Simulation summary

| Formula | Space group | System | Theory | Remark | Surface energy [J/m²] |
|---|---|---|---|---|---|
| tetragonal Mn2CrGeN(100) | I4/mcm | film 7.8 angstroms in thickness | DFT (r2SCAN) | doubtful | 1.13 |
| rhombohedral Sr2ScBiO6(11-20) | R-3 | film 11.6 angstroms in thickness | SCAN+rVV10 | doubtful: it includes the strain energy of another functional's geometry | 1.38 |
| trigonal Rh2Au3Zn4(10-10) | P-3m1 | film 14.8 angstroms in thickness | r²SCAN+D3(BJ)+SOC | doubtful: it includes the strain energy of another functional's geometry | 1.98 |
| orthorhombic Ru3Ga2Al(010) | Cmmm | film 19.0 angstroms in thickness | hybrid DFT (HSE06) | doubtful: it includes the strain energy of another functional's geometry | 1.98 |
| trigonal Ni2Ag2In5Bi(11-20) | P3m1 | film 4.5 angstroms in thickness | SevenNet-0 (machine-learned potential) | - | 0.40 |
| cubic La2InGa(110) | Fm-3m | film 10.8 angstroms in thickness | rev-vdW-DF2 | doubtful: it includes the strain energy of another functional's geometry | 0.94 |
| orthorhombic InGaAlP3(110) | Cmc21 | film 11.6 angstroms in thickness | PBEsol+D3(BJ) | doubtful: it includes the strain energy of another functional's geometry | 1.05 |
| orthorhombic Y3Ni2Si2(100) | Immm | film 4.0 angstroms in thickness | hybrid DFT (HSE06) | doubtful: it includes the strain energy of another functional's geometry | 1.49 |